Simulation summary

Calculations on [InCl(H2O)5]2+ (solvent: water) (octahedral, S = 0) with ωB97M-V/SMD//B3LYP-D4 with no outer waters yield an In–Cl Wiberg bond index of 0.75, a smallest Wiberg bond order among the In–OH2 bonds of 0.29 and a maximum In–OH₂ Wiberg bond index of 0.30.